First-principles data

HfNi2Si2 (I4/mmm), -1.2% biaxial strain in the (001) plane
functional: DFT (PBE)
lattice constant a: 3.708 Å
lattice constant c: 9.811 Å
density: 8.668 g/cm³
mean distance to the nearest neighbour: 2.384 Å
shortest distance from Si to its first shell of neighbours: 2.264 Å
longest distance from Si to its first shell of neighbours: 2.305 Å

MoSSeTi (P3m1), -1.5% uniaxial strain along [11-20]
functional: DFT-LDA
volume: 15 Å³ per atom

vanadium oxide (VO2) (Pmc2_1)
functional: revTPSS
remark: not the ground state; doubtful: the cell's symmetry or starting geometry may have kept it from a lower structure
largest spin moment on one atom: 0.919 μB

α-N4Si3, +2.4% biaxial strain in the (10-10) plane, other dimensions held
functional: RPBE
remark: doubtful
hole mass (harmonic mean over directions): 1.458 m_e

HgS2Se2Zn3 (Pmm2)
functional: PET-MAD-S 1.6+D3(BJ) (machine-learned potential)
lowest optical phonon at the zone centre (negative if imaginary): 20.06 cm⁻¹

BaCaO6TiZr (F-43m)
functional: MACE-MPA-0 (machine-learned potential)
lowest optical phonon at the zone centre (negative if imaginary): -160.2 cm⁻¹

magnesium nitride (MgN2) (I4/mmm)
functional: DFT (PBE)
density of states within about 0.2 eV of the Fermi level: 0.533 states/eV per atom
mean Fermi velocity: 4.079 10⁵ m/s

Co-Cu compound Co9Cu5 (P3m1)
functional: DFT (PBEsol)
energy of formation: 0.1 eV per atom

platinum palladium silicide (PtPdSi) (P3m1)
functional: DFT (PBEsol)
density of states within about 0.2 eV of the Fermi level: 0.281 states/eV per atom

hafnium titanium molybdenum nitride (HfTi2MoN4) (P4/mmm)
functional: DFT (PBEsol)
lattice constant a: 3.054 Å
lattice constant c: 8.631 Å
density: 8.789 g/cm³
mean distance to the nearest neighbour: 2.106 Å

AsGa4P2Sb (Cm)
functional: vdW-DF
energy of formation: -0.3 eV per atom

platinum palladium silicide (PtPdSi2) (Pmn2_1), on the lattice of PtNiSi2
functional: AM05
theoretical band gap: 0.0 eV